When rhombohedral BaTiO₃ ((101̄0)-plane biaxial strain: +1%) is calculated with r2SCAN meta-GGA, the lattice constant c is 7.052 Å, the density is 5.882 g/cm³, the mean distance to the nearest neighbour is 2.063 Å, the shortest distance from Ba to its first shell of neighbours is 2.783 Å, the longest distance from Ba to its first shell of neighbours is 2.990 Å and the strain normal to the (10-10) plane is -0.639 %. When unstrained BaTiO3 (P4mm) is measured, the density is 6.017 g/cm³. When unstrained BaTiO3 (rhombohedral, R3m) is measured, a = 5.656, c = 6.951 Å (hexagonal axes). When SrCaBr2 (R-3m) (-1.5% uniaxial strain along [1-100]) is calculated with r2SCAN meta-GGA, the lattice constant c is 29.49 Å, the density is 2.979 g/cm³, the mean distance to the nearest neighbour is 3.078 Å, the shortest distance from Br to its first shell of neighbours is 3.041 Å, the longest distance from Br to its first shell of neighbours is 3.189 Å and the mean transverse strain is 0.385 %.